| compound | symmetry | system | method | remark | result |
|---|---|---|---|---|---|
| gas-phase ligand-exchange reaction Al(CH3)2Cl + SiCl4 → Al(CH3)Cl2 + SiCl3CH3 | - | - | ωB97X-D3(BJ) | - | Al-C distance (reacting bond in the first reactant) 1.94 Å; Al-C Mayer bond order (reacting bond in the first reactant) 1.10; Hirshfeld charge on the Al in the first reactant 0.58 e; Si-Cl distance (reacting bond in the second reactant) 2.02 Å; Si-Cl Mayer bond order (reacting bond in the second reactant) 1.25; Hirshfeld charge on the Si in the second reactant 0.34 e |
| N on O's site in amorphous In-Ga-Zn oxide (In:Ga:Zn = 5:1:6) | - | at an O site originally bonded to Zn at 1.94 Å, Zn at 1.97 Å, Zn at 2.03 Å, In at 2.10 Å | HSE06 | a learned potential made the glass; not checked against measurements, and a related check on crystals missed; the RPA puts such levels lower in energy; one site in one model | transition level below conduction band (+1/-1) 0.40 eV |
| layer of ethylbenzene adsorbed on the Ru(0001) surface | - | 1.59 nm² cell, PhEt: ethylbenzene | RPBE//rev-vdW-DF2 | not checked against measurements; a forced packing, past saturation | mean adsorption energy per adsorbate (negative if bound) (3.1 per nm²) 1.11 eV |
| an O vacancy near the interface of Al2O3 on As-terminated In0.5Ga0.5As(001) | - | 5.2 Å into the amorphous Al2O3 from interface 1, the upper As-terminated (001) face of In0.5Ga0.5As against Al2O3, total charge +1, reaction: H in the O vacancy → the vacancy + H on a nearby anion | HISS | one path at one site in one model; the products have a lower arrangement; not checked against measurements | reverse barrier 0.26 eV; reaction energy (final less initial state) 3.22 eV |
| amorphous ZrO2 | - | reaction Zr-O + H2O → Zr-OH + H-O of one molecule with one Zr-O bond, at one 1.99 Å bond picked for a low transition state, with the attacked Zr bonded to 6 O, and the leaving O to 2 Zr at an angle of 119° to the bond, at the transition state | r2SCAN+rVV10 | a learned potential made the glass; other bonds change too; the attacked bond doesn't fully break | distance from the attacked Zr to the leaving O 2.12 Å; distance from the attacked Zr to the molecule's O 2.38 Å; distance from the molecule's O to the transferred H 1.06 Å; distance from the leaving O to the transferred H 1.38 Å |
| a-Si3N4 slab terminated by NH2 (4.3 nm⁻²) and NH (4.3 nm⁻²) | - | reaction N-H* + Hf(NMe2)4 → N-Hf(NMe2)3* + HNMe2 (Hf(NMe2)4 = tetrakis(dimethylamido)hafnium) at a full inhibitor layer of acetic acid (bound by AcOH + NH2* → C2H3O2* + NH3; 4.3 per nm²), surface cell area 1.16 nm², p = 10 Pa | transition-state theory on rev-vdW-DF2//r2SCAN+rVV10 | not checked against measurements; its edge-sharing tetrahedra may be unusually reactive; one patch of a glass that a learned potential made; the slab has a lower form; with estimated vibrations | log10 of the net rate per site in s⁻¹, ignoring competing reactions (150 °C) -16.4; log10 of the net rate per site in s⁻¹, ignoring competing reactions (250 °C) -14.4; log10 of the net rate per site in s⁻¹, ignoring competing reactions (350 °C) -13.1 |
| low-density non-crystalline InGaZnO4 (mass density 5.53 g/cm³) | - | In atom (bonded to 5 O; 3.17 Å from the defect) at interstitial H (charge -1; as H on metal; nearest metals Zn at 1.6 Å, Ga at 2.0 Å, Zn at 3.0 Å, Zn at 3.1 Å and In at 3.2 Å) | LAK on r2SCAN geometries | such values missed their lab check, which had only other elements; a learned potential made the glass; usually not the lowest form at this charge | quadrupole coupling C_Q of ¹¹⁵In 161 MHz |
| decomposition AlH2* → AlH* + H* over Al-terminated γ-TiAl(110) | - | - | r2SCAN+rVV10//rev-vdW-DF2 | the same calculation in rev-vdW-DF2 missed its lab check; no saddle was found on the path; the slab's lower magnetic state isn't used | energy of the proposed path's top above the adsorbed reactant 0.05 eV |
| self-standing TiO2(001) film of 6 cationic layers derived from the bulk brookite structure | - | indexed in a 9.2 × 5.4 × 5.1 Å basis, double-sided HF adsorption, 2 per side per 50 Å² cell | one-shot HSE06 on r2SCAN+rVV10 orbitals and geometries | this method missed its lab check; sensitive to the arrangement of H; the k-mesh can miss a band edge | ionisation energy (from the bulk band edge, mean of both faces) 8.69 eV |
| hexagonal BaNi2Al9 | No. 191 | relaxed using the r2SCAN functional | PBEsol + Boltzmann transport with a constant relaxation time | the same calculation in r2SCAN missed its lab check on Hall coefficients for a constant mean free path; a component's sign depends on the scattering that is assumed | ordinary weak-field Hall coefficient at 295 K (negative if electron-like) (field along a) 5.45 ×10⁻¹⁰ m³/C; ordinary weak-field Hall coefficient at 295 K (negative if electron-like) (field along c) 4.56 ×10⁻¹⁰ m³/C; ordinary weak-field Hall coefficient at 295 K (negative if electron-like) (averaged over directions) 5.15 ×10⁻¹⁰ m³/C |
| low quartz (silicon dioxide) | - | point defect Zr_Si, ground-state configuration in each charge state | HSE06 | not checked against measurements | lowest principal value of the elastic dipole (positive if it expands the crystal) (charge 0) -0.3 eV; middle principal value of the elastic dipole (positive if it expands the crystal) (charge 0) 4.6 eV; highest principal value of the elastic dipole (positive if it expands the crystal) (charge 0) 9.9 eV |
| hydrogen-terminated silicon (111) with one hydrogen atom on every surface atom | - | gain peak (mostly the antisymmetric deformation of CH3 bonded to Si) in the infrared difference spectrum (after less before, reacting groups only, field normal to the surface, 20 cm-1 line width) of the step Si-H* + SiMe3(NMe2) → Si-SiMe3* + HNMe2, slab model with a cell area of 1.2 nm² | r2SCAN+rVV10 | not checked against measurements; this method's intensities are noisy on Si and Ge, and weak ones by twofold or more; the product may have lower forms | infrared intensity gained (per cell, as that of one line of the same height) 3.3 km/mol |
| cleavage of bromine from surface-bound MoO2Br, with MoO2 and Br both staying adsorbed, on tetragonal MoSi2(112) terminated by silicon | - | - | rev-vdW-DF2 | this method missed its lab check; the surface itself rearranges | activation barrier from the adsorbed reactant 0.18 eV |
| antipolar orthorhombic (Pbca) ZrO2 with Ge on 6.25% of the cation sites | - | clamped to the polar phase's (111) plane at +3% biaxial strain, in its own lowest orientation, one quasi-random Zr30Ge2O64 cell | PBEsol | not checked against measurements | energy relative to the monoclinic film 88.8 meV per formula unit |
| a free-standing (-101) film of 8 cation layers cut from monoclinic (P21/c) HfO2 | - | with 1 × (O replaced by NH) on each face per 35 Å² cell | r2SCAN+rVV10 | not checked against measurements; sensitive to the arrangement of H; the k-mesh can miss a band edge | electron affinity (from the bulk band edge, mean of both faces) 1.85 eV |
| gaseous Nb(NMe2) | - | name: (dimethylamido)niobium | ωB97M-V//ωB97X-D3(BJ) | the triplet is spin-contaminated, so the true gap may differ much | electronic energy of the triplet relative to the quintet 0.41 eV |